First-principles data

At the r2SCAN meta-GGA level, the Fᵢ defect in Cr₅N₆ [P6₃/mcm, hexagonal] shows a relaxation volume Ω_rel of an interstitial fluorine atom of 18.6 Å^3 and a net cell magnetic moment change ΔM for one added F atom of 1 μB.